Compound & Space group & System & Method & Nearest-neighbor distance averaged over all atoms [angstrom] & Distance between the top and bottom atomic planes of the slab [angstrom] & Shortest interatomic distance [angstrom] \\
\hline
GeSiO$_4$ (001) & P2$_1$ & film thickness 14.1 Å & DFT-PBEsol & 1.647 & 13.68 & 1.619 \\